Calculated properties

1. O vacancy close to the o-Hf₀.₅Zr₀.₅O₂(100)/a-SiO₂ heterointerface, 5.0 Å into the amorphous SiO2 from interface 1, total charge 0, reaction: Si-Si + a free H atom → Si• + H-Si, or a bridge of H: LC-ωPBE (remark: one path at one site in one model; may include a change elsewhere in the stack; not checked against measurements) energy of the initial state relative to the neutral site alone and a free H atom 0.05 eV, energy of the transition state relative to the neutral site alone and a free H atom 0.10 eV, energy of the final state relative to the neutral site alone and a free H atom -1.31 eV
2. a regular Si-O bond near the interface of amorphous HfO2 on amorphous SiO2, 1.3 Å into the amorphous SiO2 from interface 1, total charge 0, reaction: Si-O + a free H atom → Si• + H-O: r2SCAN (remark: one path at one site in one model; the bonds that change differ from those named; an end point may not be fully relaxed; not checked against measurements) energy of the initial state relative to the neutral site alone and a free H atom -0.04 eV
3. an O vacancy near the interface of Si4O5N2 on Si(001), 4.7 Å into the amorphous Si4O5N2 from interface 1, total charge 0, reaction: among the atoms of Si-Si + a free H atom, a step that forms Si-H: LC-ωPBE (remark: one path at one site in one model; the start was held apart, and is no minimum; not checked against measurements) energy of the initial state relative to the neutral site alone and a free H atom 0.06 eV